| Compound | Symmetry | Functional | Volume [Å³ per atom] |
|---|---|---|---|
| Hf5ZrSe3 | R3 | DFT-LDA | 20 |